With RPBE, we obtain for substitutional Ru on the Ni site at the Σ7(321)[-111] symmetric tilt grain boundary in CsCl-type NiAl (1.09 solute atoms per nm²) (remark: not checked against measurements) an E_seg (best site, relative to the matching site in bulk NiAl, negative if bound) of -0.08 eV.